formula & space group & system & experiment & theory & remark & E$_{vac}$ − E$_{F}$ [eV] \\
\hline
NiAu$_{2}$Zn$_{2}$ & - & (001)-oriented film, approximately 11 Å thick, indexed in the ordered unit cell, with Cu on the outermost Zn sites & - & DFT-LDA & - & 4.96 \\
BaLa$_{2}$Zn$_{3}$ & P4/mmm & (101) facet, t$_{film}$ = 14.3 Å & - & GGA-PBEsol & - & 2.84 \\
MgNi$_{4}$P$_{2}$ & R$\bar{3}$m & (11$\bar{2}$0) facet, t$_{film}$ = 9.4 Å & - & GGA-PBEsol & - & 4.70 \\
Co$_{5}$Cu$_{2}$ & Immm & (100) facet, t$_{film}$ = 6.2 Å & - & GGA-PBEsol & - & 4.57 \\
Zr$_{2}$Ni$_{4}$ZnAl & P$\bar{3}$m1 & (10$\bar{1}$0) facet, t$_{film}$ = 7.0 Å & - & MS-B86bl & - & 3.61 \\
ZrAuGa & P63mc & (11-20) surface, 4.4 Å film & - & optPBE-vdW & - & 4.63 \\
Mo & Pm-3n & (001) surface, 8.1 Å film & Mo (Im-3m): work function 4.5 eV (single crystal, (001) face, thermionic emission) & GGA-PBEsol & - & 4.31 \\
Hf2Zn & I4/mmm & (100) surface, 9.6 Å film & - & GGA-PBEsol & - & 3.67 \\
Ru$_{2}$Co$_{3}$ & - & (001)-oriented film, thickness ≈ 13 Å, indexed as {110} in the underlying cubic cell, Cu substituted for the outermost Ru & - & r²SCAN & doubtful & 4.47 \\
HfNb2Sn & P21/m & (100) surface, 4.2 Å film & - & r²SCAN & - & 3.98 \\
CaIrNiP$_{2}$ & I$\bar{4}$m2 & (100) facet, t$_{film}$ = 5.9 Å & - & GGA-PBEsol & - & 4.05 \\
PtTe$_{5}$ & - & (100)-oriented film, approximately 10 Å thick, with Se on the outermost Te sites & - & GGA-PBEsol & - & 5.29 \\
La3Bi2Se & P-3m1 & (10-10) surface, 15.7 Å film & - & HSE & - & 3.01 \\
WMo$_{3}$Ru$_{4}$ & P$\bar{6}$m2 & (11$\bar{2}$0) facet, t$_{film}$ = 5.5 Å & - & r²SCAN & - & 4.39 \\
V$_{5}$Cu & Cmmm & (010) facet, t$_{film}$ = 12.0 Å & - & r2SCAN+rVV10 & - & 4.89 \\
CuZn$_{2}$Al & Pmmn & (100) facet, t$_{film}$ = 6.4 Å & - & DFT-LDA & - & 4.42 \\
CoNiCu$_{2}$ & P3m1 & (11$\bar{2}$0) facet, t$_{film}$ = 5.0 Å & - & r²SCAN & - & 4.34 \\
Sc3SnO & P4/mbm & (100) surface, 9.2 Å film & - & r²SCAN & - & 2.66 \\
RhAu3Cu4 & C2/m & (100) surface, 10.0 Å film & - & r2SCAN+SOC & - & 4.94 \\
V$_{2}$Al$_{3}$ & P4$_{1}$32 & (001) facet, t$_{film}$ = 6.6 Å & - & r²SCAN & - & 4.25 \\
Hf$_{3}$Ru$_{2}$Pd & P4/mmm & (101) facet, t$_{film}$ = 12.1 Å & - & rev-vdW-DF2 & - & 3.89 \\
LaZnAl & C2/m & (001) facet, t$_{film}$ = 10.9 Å & - & GGA-PBEsol & - & 2.72 \\
ScHf$_{2}$NiCu$_{2}$Al$_{3}$ & Amm2 & (010) facet, t$_{film}$ = 5.6 Å & - & HSE & - & 3.40 \\
NbFeNi$_{2}$ & I4/mmm & (100) facet, t$_{film}$ = 3.6 Å & - & HSE & doubtful & 4.19 \\
IrNiSn$_{4}$ & P4/mmm & (101) facet, t$_{film}$ = 14.5 Å & - & r²SCAN & - & 4.38 \\
Hf$_{4}$CuZn$_{3}$ & P4/mmm & (110) facet, t$_{film}$ = 11.4 Å & - & r2SCAN+D3(BJ) & - & 4.29 \\
UTcC2 & Pnma & (001) surface, 16.4 Å film & - & HSE & - & 4.82 \\
BaPtGa & P4/nmm & (100) facet, t$_{film}$ = 9.3 Å & - & rev-vdW-DF2 & - & 3.02 \\
Nb5Al3 & - & (101) film, about 11 Å thick, with Ta for the outermost Nb & - & HSE & - & 4.38 \\
Nb$_{4}$GaSb$_{2}$ & I4/mcm & (101) facet, t$_{film}$ = 8.9 Å & - & GGA-PBEsol & - & 4.14 \\
CaBi & P4/mmm & (110) facet, t$_{film}$ = 13.1 Å & - & BEEF-vdW & - & 3.80 \\
ZrMo$_{3}$C$_{2}$N$_{2}$ & C2/m & (010) facet, t$_{film}$ = 4.4 Å & - & r²SCAN & - & 4.27 \\